Formula & Space group & Method & Result \\
\hline
K2NpF8 & I4/mmm & HSE06 & theoretical E$_{g}$^dir 3.28 eV \\
BiGaHfO$_{5}$ & C2/c & HSE06 & theoretical E$_{g}$^dir 3.15 eV; theoretical band gap including spin-orbit coupling 2.71 eV; theoretical SOC-corrected minimum direct gap 2.76 eV \\
C$_{8}$H$_{12}$Br$_{2}$O$_{4}$ & P2$_{1}$/c & r²SCAN+rVV10 & theoretical E$_{g}$^dir 4.60 eV \\
C14H19NO & Pc & HSE06 & theoretical E$_{g}$^dir 5.27 eV; theoretical band gap including spin-orbit coupling 5.14 eV \\
In$_{3}$Ga$_{2}$F$_{9}$ & R$\bar{3}$c & HSE06 & theoretical E$_{g}$^dir 4.33 eV; theoretical band gap including spin-orbit coupling 4.21 eV \\
LaBiS$_{3}$ & P2$_{1}$/m & HSE06 & theoretical E$_{g}$^dir 1.97 eV; theoretical band gap including spin-orbit coupling 1.43 eV; theoretical SOC-corrected minimum direct gap 1.50 eV \\
C$_{36}$H$_{44}$ & P$\bar{1}$ & r²SCAN+rVV10 & theoretical E$_{g}$^dir 2.52 eV \\
MnIrO$_{4}$ & P2$_{1}$/c & HSE06 & theoretical E$_{g}$^dir 1.24 eV \\
Cr$_{2}$Te$_{4}$O$_{11}$ & P2$_{1}$/c & HSE06 & theoretical E$_{g}$^dir 3.76 eV; theoretical band gap including spin-orbit coupling 3.63 eV \\
monoclinic Cl6 Cu1 Rb1 Ru1 & No. 5 & HSE06 & theoretical E$_{g}$^dir 1.80 eV \\
Li$_{4}$Ra$_{3}$As$_{4}$ & Immm & HSE06 & theoretical E$_{g}$^dir 0.73 eV; theoretical band gap including spin-orbit coupling 0.65 eV; theoretical SOC-corrected minimum direct gap 0.67 eV \\
EuCoOSe & P6$_{3}$mc & HSE06 & theoretical E$_{g}$^dir 0.79 eV \\